Calculated properties

formula; space group; system; theory; remark; result
Ir6WNb; P-6m2, hexagonal; -; r2SCAN meta-GGA; -; "a-axis lattice constant 5.530 Å; length of lattice vector c 4.418 Å"
Sb5Se5S2; C2/m, monoclinic; (100) slab, film 19.7 angstroms in thickness; HSEsol; doubtful: it includes the strain energy of another functional's geometry; surface energy per unit area 0.3 J m⁻²
BiCdS2Cl; C2/m, monoclinic; (100) slab, film 12.7 angstroms in thickness; HSE06 hybrid DFT; -; calculated minimum direct band gap 1.627 eV
Mo3WS4Se2Te2; P3m1, trigonal; neutral Mo vacancy (next to 6 Te), 36-site supercell; r2SCAN+D3(BJ); -; calculated energy gap between occupied and unoccupied states 0.000 eV
zinc-blende tin carbide; F-43m, cubic; -; r2SCAN meta-GGA; -; ΔE_mix vs. Fd-3m Sn and Fd-3m C 696.8 meV atom⁻¹
Mg13Co; C2/m; neutral Mg vacancy (site 1 of 5), 28-atom cell; r2SCAN-L; -; density of electronic states g(E) within roughly 0.4 eV on either side of the Fermi level 0.451 states/eV per atom
CaNi2In2; C2/m; -; PET-OMat-S (machine-learned potential); -; "Voigt–Reuss–Hill shear modulus 23.94 GPa; Young's modulus E in the Hill approximation 63.98 GPa; Poisson's ratio (Hill) 0.336; longitudinal wave speed cL in a polycrystal 3.932 km/s; S-wave velocity of the polycrystalline material 1.954 km/s; θD from elastic constants 238.6 K"
Cu2MgSe2; R-3m, rhombohedral; (11-20) slab, film 11.7 angstroms in thickness; HSE06 hybrid DFT; -; "average nearest-neighbor distance ⟨dNN⟩ 2.477 Å; slab thickness between the outermost nuclei 10.37 Å; min. internuclear distance 2.405 Å"
M-YTaO4; C2/c; V substituting for Ta, 1 in 4; GGA-PBEsol; doubtful: two programs disagree under PBEsol; ΔE_sub 1.9 eV
Mo2TiS5Se; -; I-for-S substitution (site 1 of 5) in a sheet, 1 out of 15; HSE06 hybrid DFT; -; "calculated largest gap near EF 0.659 eV; calculated energy gap between occupied and unoccupied states 0.000 eV"
Pt9CuSn2; P4/mmm; -; HISS; -; density of electronic states g(E) within roughly 0.4 eV on either side of the Fermi level 0.501 states/eV per atom
NbIrCo4; F-43m; neutral Ir-on-Co antisite, 24-atom cell; HSE12; doubtful: the run may have ended in a false, metastable or unconverged electronic or spin state; "density of electronic states g(E) within roughly 0.4 eV on either side of the Fermi level 0.293 states/eV per atom; DOS spin polarization near EF -17.40 %; cell spin magnetic moment 30.52 Bohr magnetons; largest local magnetic moment (spin contribution) 2.229 Bohr magnetons"